DFT results

Fe3Al2Si3O12 garnet; LAK; theoretical electronic band gap 0.91 eV